Computed values

| Formula | Symmetry | Case | Method | Remark | Result |
|---|---|---|---|---|---|
| InGa2AlO6 | #146 | +1.5% uniaxial strain along [0001], other dimensions held | DFT-PBEsol | - | E_strain 1.892 meV/atom; axial stress under uniaxial loading (tensile positive) 4.471 GPa |
| CuPt-ordered In0.5Ga0.5Sb | - | +1.2% uniaxial strain along [0001] | SevenNet-0 (machine-learned potential) | - | E_strain 0.609 meV/atom; axial stress under uniaxial loading (tensile positive) 0.481 GPa |
| CaCdCl4 | - | free-standing 2D crystal, -1.5% uniaxial strain in its plane, at right angles to a shortest lattice vector | DFT-PBE | - | E_strain 1.058 meV/atom; uniaxial stress as force per unit width (positive for tension) -0.341 N/m |
| Bi3TeSe2 | #164 | +3% biaxial strain in the (0001) plane | GFN1-xTB (tight binding) | - | E_strain 9.123 meV/atom; mean in-plane normal stress in the tension-positive convention 1.728 GPa |
| Se | P3121 | +2% uniaxial strain along [11-20], other dimensions held | DFT (LDA) | - | E_strain 1.202 meV/atom; axial stress under uniaxial loading (tensile positive) 0.940 GPa |
| KNaGa2Te4 | #97 | +1% uniaxial strain along [110] | MACE-MPA-0 (machine-learned potential) | - | E_strain 0.229 meV/atom; axial stress under uniaxial loading (tensile positive) 0.221 GPa |
| Mo4S3Se3Te2 | P3m1 | +1.6% biaxial strain in the (0001) plane | PBE+D3(BJ) | - | E_strain 6.490 meV/atom; mean in-plane normal stress in the tension-positive convention 3.402 GPa |
| Zr2NbN3 | P-3m1 | +3.6% biaxial strain in the (11-20) plane, other dimensions held | PET-OMAD-S (machine-learned potential) | - | E_strain 50.70 meV/atom; mean in-plane normal stress in the tension-positive convention 18.15 GPa |
| γ-CuCl | - | +0.75% biaxial strain in the (110) plane | PBE+D3(BJ) | - | E_strain 0.233 meV/atom; mean in-plane normal stress in the tension-positive convention 0.357 GPa |
| FeBC | #186 | +1% biaxial strain in the (11-20) plane | PET-OMat-S (machine-learned potential) | - | E_strain 1.886 meV/atom; mean in-plane normal stress in the tension-positive convention 3.974 GPa |
| Mn3Fe3Ni4 | P4/mmm | +3.6% uniaxial strain along [110], other dimensions held | MEAM (force field) | - | E_strain 9.336 meV/atom; axial stress under uniaxial loading (tensile positive) 6.864 GPa |
| BaZn2Sn2 | #129 | +2% biaxial strain in the (001) plane, other dimensions held | DFT-PBEsol | - | E_strain 6.131 meV/atom; mean in-plane normal stress in the tension-positive convention 2.096 GPa |
| CuAu-ordered GaAlAs2 | P-4m2 | +1% uniaxial strain along [001] | PBE+D3(BJ) | - | E_strain 0.546 meV/atom; axial stress under uniaxial loading (tensile positive) 0.761 GPa |
| wurtzite AlAs | #186 | -1.5% biaxial strain in the (0001) plane | DFT-PBEsol | - | E_strain 5.411 meV/atom; mean in-plane normal stress in the tension-positive convention -2.524 GPa |
| InGaAl2P4 | #160 | +1.5% biaxial strain in the (10-10) plane | DFT-PBEsol | - | E_strain 4.613 meV/atom; mean in-plane normal stress in the tension-positive convention 2.299 GPa |
| LiRhAl2 | Fm-3m | +2% biaxial strain in the (001) plane | PET-OMat-S (machine-learned potential) | - | E_strain 3.401 meV/atom; mean in-plane normal stress in the tension-positive convention 2.115 GPa |
| InGa3Se3S | #156 | -1% biaxial strain in the (0001) plane | PET-OMAD-S+D3(BJ) (machine-learned potential) | - | E_strain 1.680 meV/atom; mean in-plane normal stress in the tension-positive convention -1.175 GPa |
| BiNb2SbS4 | #164 | -0.5% biaxial strain in the (0001) plane | PET-OMat-S (machine-learned potential) | - | E_strain 0.703 meV/atom; mean in-plane normal stress in the tension-positive convention -1.047 GPa |
| 2H-Au | - | +1.6% biaxial strain in the (11-20) plane, other dimensions held | PET-OMat-S (machine-learned potential) | - | E_strain 7.343 meV/atom; mean in-plane normal stress in the tension-positive convention 3.933 GPa |
| Mn2ZrTiO6 | #146 | +0.75% biaxial strain in the (0001) plane | LAK | doubtful: it includes the strain energy of another functional's geometry | E_strain -9.397 meV/atom |
| Ba4OBr6 | #186 | -2.25% uniaxial strain along [0001] | PET-OMat-S (machine-learned potential) | - | E_strain 1.484 meV/atom; axial stress under uniaxial loading (tensile positive) -0.595 GPa |
| Fe5Ni3 | #21 | +1% biaxial strain in the (001) plane | SevenNet-0 (machine-learned potential) | - | E_strain 1.682 meV/atom; mean in-plane normal stress in the tension-positive convention 2.323 GPa |
| Zr2Ti3N5 | R-3m | +3% shear strain between [0001] and [1-100] | PET-MAD-S 1.6 (machine-learned potential) | - | E_strain 5.410 meV/atom; τ 5.498 GPa |
| HfMo2 | #227 | -0.5% uniaxial strain along [110] | SevenNet-0 (machine-learned potential) | - | E_strain 0.160 meV/atom; axial stress under uniaxial loading (tensile positive) -0.559 GPa |
| ordered W0.75Mo0.25O3 | #8 | -2.4% uniaxial strain along [100] | DFT-PBEsol | - | E_strain 4.614 meV/atom; axial stress under uniaxial loading (tensile positive) -4.323 GPa |
| ordered Hf0.25Ti0.75O2 | #8 | +1.2% biaxial strain in the (010) plane | GFN1-xTB (tight binding) | - | E_strain 1.908 meV/atom; mean in-plane normal stress in the tension-positive convention 2.132 GPa |
| phenacite-type Ge3N4 | - | +1.6% uniaxial strain along [0001], other dimensions held | DFT-PBE | - | E_strain 3.773 meV/atom; axial stress under uniaxial loading (tensile positive) 5.852 GPa |
| YSc2AlN4 | P2/m | -4.5% uniaxial strain along [010], other dimensions held | PET-OMAD-S (machine-learned potential) | - | E_strain 31.41 meV/atom; axial stress under uniaxial loading (tensile positive) -20.91 GPa |
| rock-salt SnTe | Fm-3m | +1% biaxial strain in the (001) plane | MACE-MPA-0 (machine-learned potential) | - | E_strain 2.061 meV/atom; mean in-plane normal stress in the tension-positive convention 0.987 GPa |
| BSb | - | free-standing 2D crystal, -1% biaxial strain in its plane | SevenNet-0 (machine-learned potential) | - | E_strain 5.576 meV/atom; avg. in-plane σ2D (tension > 0) -1.432 N/m |
| InGaAl2O6 | #146 | -3% biaxial strain in the (10-10) plane | MACE-MPA-0 (machine-learned potential) | - | E_strain 20.26 meV/atom; mean in-plane normal stress in the tension-positive convention -11.10 GPa |
| ordered Hf0.5Ti0.5S2 | #65 | +4.5% biaxial strain in the (001) plane | PET-OMAD-S (machine-learned potential) | - | E_strain 34.43 meV/atom; mean in-plane normal stress in the tension-positive convention 5.618 GPa |